Calculated properties

When LiMgZnBeScSe$_5$ in No. 1 is calculated with r²SCAN, the modulus of rigidity is 30 GPa and the modulus of elasticity in tension is 75 GPa.
When NiCu$_4$Ge in No. 164 is calculated with r²SCAN, the total magnetic moment per atom is 0.00 Bohr magnetons per atom.
When NbWSi in No. 189 is calculated with r²SCAN, the V/N is 15.4 Å^3/atom.
When Na2SrLa2CdTe2O12 in P1 is calculated with r²SCAN, the calculated density is 5.99 g/cm³, the energy relative to the most stable decomposition products is -5 meV per atom and the atomization energy per atom is 4.85 eV/atom.